Calculated properties

Calculations on SbBr3 adsorbed on hydroxylated α-Al2O3(0001), with 15.3 bridging OH per nm² (coverage 0.73 per nm², intact) with r2SCAN+rVV10 yield a shortest bond from adsorbate Sb to surface O of 2.33 Å, a shortest O-H···Br hydrogen bond length, from surface H to acceptor Br of 2.22 Å and a largest Br-Sb bond length change upon adsorption of 0.428 Å.